First-principles data

| formula | case | theory | remark | result |
|---|---|---|---|---|
| missing O atom with H added, near the boundary of amorphous Al₂O₃ on amorphous InGaZnO₄ | z = 2.0 Å into amorphous Al₂O₃, with z = 0 at interface 2 | r²SCAN | one site in one model; the passivant doesn't stay bonded at the defect; this method missed its lab check | length of the O-H bond, charge +3 0.960 Å; harmonic O-H bond-stretching frequency, q = +3 3833 cm⁻¹; anharmonic O-H stretch wavenumber, charge state +3 3664 cm⁻¹; harmonic O-D stretching-mode wavenumber in the +3 charge state 2790 cm⁻¹; anharmonic O-D stretch wavenumber at charge state +3 2700 cm⁻¹ |
| an O vacancy with added NH near the interface of amorphous SiO2 on amorphous InGaZnO4 (model 2) | 1.3 Å into the amorphous InGaZnO4 from interface 2 | r²SCAN | one site in one model; the passivant doesn't stay bonded at the defect; this method missed its lab check | length of the O-H bond, charge +4 1.006 Å; harmonic O-H bond-stretching frequency, q = +4 2936 cm⁻¹; harmonic O-D stretching-mode wavenumber in the +4 charge state 2137 cm⁻¹ |
| missing O atom with H added, near the boundary of amorphous HfO₂ on amorphous In₃GaZn₂O₈ | z = 0.8 Å into amorphous HfO₂, with z = 0 at interface 1 | r²SCAN | one site in one model; the passivant doesn't stay bonded at the defect; the defect moves or rebonds away from this site; this method missed its lab check | length of the O-H bond, charge +3 0.982 Å; harmonic O-H bond-stretching frequency, q = +3 3443 cm⁻¹; anharmonic O-H stretch wavenumber, charge state +3 3200 cm⁻¹; harmonic O-D stretching-mode wavenumber in the +3 charge state 2507 cm⁻¹; anharmonic O-D stretch wavenumber at charge state +3 2379 cm⁻¹ |